PF adsorbate on a Ni/Si-terminated NiSi(010) slab (bulk axes b < a < c)
functional: rev-vdW-DF2
shortest bond from adsorbate P to surface Si: 2.22 Å
shortest bond from adsorbate P to surface Ni: 2.23 Å
F-P bond length within the adsorbate: 1.63 Å